substitutional B on the Zr site in amorphous Ru50Zr50, site-averaged / RPBE on r²SCAN geometries (remark: not checked against measurements; a learned potential made the glass; some hops differ from the host atom's; only 1 site gave a value; sites were chosen for an easy hop of the host's atom) / defect-pair binding energy with a neighbouring V_Zr (positive: attractive, negative: repulsive): -0.36 eV